{"compound": "MgZn6Se7", "space_group": "R3m", "method": "DFT-PBE", "formation energy [eV per atom]": -0.8}